{"compound": "orthorhombic Zr2O3", "space_group": "Pnma", "method": "r2SCAN meta-GGA", "number of 4d electrons per zirconium atom in filled states": 2.2, "centre of gravity of the occupied Zr 4d states with respect to the top of the valence band [eV]": -4.65, "number of 2p electrons per oxygen atom in filled states": 4.9, "centre of gravity of the occupied O 2p states with respect to the top of the valence band [eV]": -6.27}
{"compound": "Sn3AsTeSe", "space_group": "P21/m", "method": "r2SCAN+rVV10", "ρλ along the worst axis [×10⁻¹⁶ Ω m²]": 52.1}
{"compound": "tetragonal La2ScIr4Ga3", "space_group": "P-4m2", "method": "r2SCAN meta-GGA", "average interband contribution to Im(ε) in the 800–2500 nm range": 25}
{"compound": "hexagonal MnAu3", "space_group": "P63/mmc", "method": "r2SCAN meta-GGA", "mean Mn Bader volume [Å³]": 11.1, "mean Au Bader volume [Å³]": 19.0}
{"compound": "tetragonal Y5Au4Zn", "space_group": "P4/mmm", "method": "r2SCAN meta-GGA", "formation energy [eV per atom]": -0.81}
{"compound": "tetragonal MnPd4Au4", "space_group": "I4/mmm", "method": "r2SCAN meta-GGA", "imaginary part of the interband dielectric function at 0.5 eV": 34, "imaginary part of the interband dielectric function at 0.75 eV": 24, "imaginary part of the interband dielectric function at 1 eV": 22, "imaginary part of the interband dielectric function at 1.25 eV": 23, "imaginary part of the interband dielectric function at 1.5 eV": 23, "imaginary part of the interband dielectric function at 2 eV": 17}
{"compound": "cubic H", "space_group": "Pa-3", "method": "r2SCAN+rVV10", "calculated band gap [eV]": 10.07, "measured": "H2 (solid, P63/mmc): optical gap 10.9 eV (electronic excitation threshold at zero pressure)"}
{"compound": "orthorhombic YScIr2", "space_group": "Cmmm", "method": "r2SCAN meta-GGA", "N_4d(EF) of Y in states/(eV·Y atom)": 0.11, "N_3d(EF) of Sc in states/(eV·Sc atom)": 0.13, "N_5d(EF) of Ir in states/(eV·Ir atom)": 0.38}
{"compound": "triclinic CuNiF5", "space_group": "P-1", "method": "HSE06 hybrid DFT", "calculated band gap [eV]": 0.72}
{"compound": "cubic NbWCrMn", "space_group": "F-43m", "method": "r2SCAN meta-GGA", "number of 3d electrons per manganese atom in filled states": 5.9, "band center ε_3d − EF of occupied Mn states [eV]": -2.23}
{"compound": "ZrCoSi3", "space_group": "Cmmm", "method": "r2SCAN meta-GGA", "unscreened free-carrier plasma energy ħω_p [eV]": 3.59, "unscreened plasma energy (minimum over polarisation directions) [eV]": 2.18, "lowest-energy plasmon [eV]": 19.09, "percentage of solar radiation absorbed by an opaque slab [%]": 48, "T_vis of a 10 nm film [%]": 23, "spectral extent of optical hyperbolicity [eV]": 0.00}
{"compound": "orthorhombic Cu2US4", "space_group": "Imma", "method": "r2SCAN meta-GGA", "atomic volume [Å^3/atom]": 19.7}
{"compound": "Ba2SrGa2Sn2", "space_group": "Immm", "method": "r2SCAN meta-GGA", "imaginary part of the interband dielectric function at 3 eV": 12, "imaginary part of the interband dielectric function at 5 eV": 5.4}
{"compound": "tetragonal Li6WN4", "space_group": "P42/nmc", "method": "r2SCAN meta-GGA", "modulus of rigidity (G) [GPa]": 73.3, "elastic modulus [GPa]": 173, "Poisson's ratio": 0.18, "mass density [g/cm^3]": 4.33, "B [GPa]": 89.2, "universal anisotropic index": 0.04}
{"compound": "Ca3In2P4", "space_group": "Pnnm", "method": "r2SCAN meta-GGA", "mean Ca Bader volume [Å³]": 14.1, "mean In Bader volume [Å³]": 20.6, "mean P Bader volume [Å³]": 33.1}
{"compound": "trigonal BaLaPuO6", "space_group": "P-31c", "method": "r2SCAN+U", "mean Ba Bader volume [Å³]": 26.7, "mean La Bader volume [Å³]": 20.5, "mean Pu Bader volume [Å³]": 13.2, "mean O Bader volume [Å³]": 17.4}